rev-vdW-DF2 gives F at a subsurface interstitial site of FM Co(0001) (2.1 F atoms/nm², most stable site up to 2.15 Å deep) a frequency ν of the softest of the three localized F modes with the host held fixed of 331 cm^-1, a F vibrational frequency (second highest of three modes, frozen lattice) of 344 cm^-1 and a frozen-host frequency of the hardest of the three vibrational modes of the fluorine atom of 471 cm^-1.

rev-vdW-DF2 predicts that atomic fluorine adsorbed on the Co–Si-terminated (100) surface of CoSi (the most weakly bound atom of an adsorbed layer of 5.1 F atoms/nm² (4 per cell), with the others left on the surface, most stable site) has a frequency ν of the softest of the three localized F modes with the host held fixed of 61 cm^-1, a F vibrational frequency (second highest of three modes, frozen lattice) of 117 cm^-1 and a frozen-host frequency of the hardest of the three vibrational modes of the fluorine atom of 590 cm^-1.

rev-vdW-DF2 gives atomic fluorine adsorbed on the Ni–Si-terminated (010) surface of NiSi (axes b < a < c, 1.7 F atoms/nm², most stable site) a frequency ν of the softest of the three localized F modes with the host held fixed of 112 cm^-1, a F vibrational frequency (second highest of three modes, frozen lattice) of 141 cm^-1 and a frozen-host frequency of the hardest of the three vibrational modes of the fluorine atom of 599 cm^-1.

rev-vdW-DF2 gives the TS for inward diffusion of F into Si-terminated tetragonal MoSi₂(112) (the most weakly bound atom of an adsorbed layer of 9.7 F atoms/nm² (8 per cell), with the others left on the surface, between its most stable site on the surface and that up to 2.15 Å deep) (remark: a whole plane shifted sideways, so it may depend on the slab's size; rough, as the saddle is mainly a motion of other atoms) a frozen-host vibration frequency of the fluorine atom for the softer of its two modes transverse to the path of 219 cm^-1 and a larger of the two fluorine normal-mode frequencies transverse to the reaction path with the host immobilized of 492 cm^-1.